GGA-PBE run on Ge2Si3C3Sn2 (R3m), (0001)-plane biaxial strain: +0.8% finished: strain normal to the (0001) plane = -0.254 %